First-principles data

| formula | space group | method | volume [Å^3/atom] |
|---|---|---|---|
| HgCd2Pt3Te6Cl6 | P-31m | r2SCAN+rVV10 | 26.6 |